Simulation summary

r2SCAN gives Zn5Al2S8 [I-4m2] a theoretical density of 3.519 g/cm³, an average nearest-neighbor distance of 2.280 angstrom, a unit-cell parameter a of 7.561 angstrom, a cell length c of 10.52 angstrom and a mean bond length between the Al site and its 4 nearest neighbours of 2.276 angstrom. PET-OMAD-S (machine-learned potential) predicts that Nb₂V₃Al [R-3m, rhombohedral] (+2.4% equibiaxial strain in (11-20), other strain components zero) has a lowest optical phonon frequency at Γ (imaginary shown as negative) of 117.5 cm-1.